{"formula": "orthorhombic Sr3O(CO4)", "sg": "Pnma", "case": "spin-unpolarized", "xc": "DFT-r2SCAN", "volume [Å³/atom]": 14}
{"formula": "rock-salt TaC", "sg": "Fm-3m", "xc": "DFT-PBE", "E_f [eV atom⁻¹]": -0.6, "lab value": "formation enthalpy -143.6 kJ/mol (298 K)"}
{"formula": "tetragonal CuKrI", "sg": "P4/nmm", "case": "(102)-oriented surface", "xc": "r2SCAN+D4", "surface formation energy [J m-2]": 0.1}
{"formula": "AlN: AlN with 1 Ge added, and 1 Al and 2 N removed, in charge state −1, structure 6c3cfd", "xc": "PBEsol", "energy relative to the initial configuration [eV]": -1.67}
{"formula": "trigonal BaInGeH", "sg": "P3m1", "xc": "r2SCAN+rVV10", "mass density [g/cm3]": 5.62, "energy relative to the most stable decomposition products [meV/atom]": 46, "cohesive energy (E_coh) [eV atom⁻¹]": 3.36, "density of states at the Fermi level [per eV per atom]": 0.02}
{"formula": "monoclinic nickel tin telluride (Ni12Sn3Te2)", "sg": "C2/m", "xc": "DFT-r2SCAN", "volume [Å³/atom]": 14}
{"formula": "trigonal Sc4O4SeS", "sg": "P-3m1", "case": "(01-12)-oriented surface", "xc": "r2SCAN+rVV10", "IE (semilocal DFT) [eV]": 4.92, "semilocal EA [eV]": 3.50}
{"formula": "rhombohedral radium thorium nitride (RaThN2)", "sg": "R-3m", "xc": "DFT-r2SCAN", "volume [Å³/atom]": 21}
{"formula": "cubic intermetallic ErAl3", "sg": "Pm-3m", "xc": "DFT-r2SCAN", "E_f [eV atom⁻¹]": -0.5}
{"formula": "K2LiYF6", "sg": "Fm-3m", "xc": "DFT-r2SCAN", "magnetic moment [μ_B/atom]": 0.0}
{"formula": "cubic lithium palladium antimonide (Li2PdSb)", "sg": "F-43m", "xc": "r2SCAN+rVV10", "E_f [eV atom⁻¹]": -0.7}
{"formula": "hexagonal intermetallic BaFe2Al9", "sg": "P6/mmm", "xc": "DFT-r2SCAN", "E_f [eV atom⁻¹]": -0.3}
{"formula": "CaYOF3", "sg": "P4/nmm", "xc": "DD-RSH-CAM with spin-orbit coupling", "calculated energy by which the lowest direct gap exceeds the band gap with the DD-RSH-CAM functional [eV]": 0.16}
{"formula": "Ga2In2As2PSb under −2% strain", "xc": "DFT-PBEsol", "energy of formation from the binary constituents [meV/atom]": 72.2}
{"formula": "trigonal barium calcium antimonide (BaCa4Sb3)", "sg": "P-31m", "case": "(11-21)-oriented surface", "xc": "DFT-PBE", "surface formation energy [J m-2]": 0.5}
{"formula": "tetragonal Th3N2S2F2", "sg": "I-4m2", "xc": "vdW-DF3-opt2", "mass density [g/cm3]": 8.93, "energy relative to the most stable decomposition products [meV/atom]": 33}